First-principles data

reaction 2 WOCl4(g) → W(s) + WO2Cl2(g) + 3 Cl2(g)
functional: rev-vdW-DF2
remark: this method missed its lab check, putting depositions too far uphill
reaction energy without zero-point or thermal corrections: 7.04 eV
Δ_rG at 200 °C, p_i = 1 bar for every gas: 5.66 eV
Δ_rG at 300 °C, p_i = 1 bar for every gas: 5.40 eV
Δ_rG at 400 °C, p_i = 1 bar for every gas: 5.14 eV

reaction Ir(hfac)(CO)2(g) + 9/2 CH3CH2OH(g) → Ir(s) + 9/2 CH3CHO(g) + 3/2 C2H2(g) + 4 CO(g) + 1/2 H2(g) + 6 HF(g), hfac: hexafluoroacetylacetonate
functional: RPBE//rev-vdW-DF2
remark: this method missed its lab check, putting depositions too far uphill
reaction energy without zero-point or thermal corrections: 5.58 eV
Δ_rG at 200 °C, p_i = 1 bar for every gas: -3.70 eV
Δ_rG at 300 °C, p_i = 1 bar for every gas: -5.40 eV
Δ_rG at 400 °C, p_i = 1 bar for every gas: -7.09 eV

reaction Ni(acac)2(g) + 6 NH3(g) → Ni(s) + 6 HCN(g) + 4 CO(g) + 13 H2(g), acac: acetylacetonate
functional: optB88-vdW//rev-vdW-DF2
remark: this method missed its lab check, putting depositions too far uphill
reaction energy without zero-point or thermal corrections: 18.32 eV
Δ_rG at 200 °C, p_i = 1 bar for every gas: 4.59 eV
Δ_rG at 300 °C, p_i = 1 bar for every gas: 2.40 eV
Δ_rG at 400 °C, p_i = 1 bar for every gas: 0.18 eV